Computed values

Compound; Case; Method; Shortest Hf_ads–W_surf bond distance [Å]
Hf(NEtMe)4 adsorbed on bare W(110); non-dissociative adsorption, θ = 0.67 nm⁻²; rev-vdW-DF2; 2.99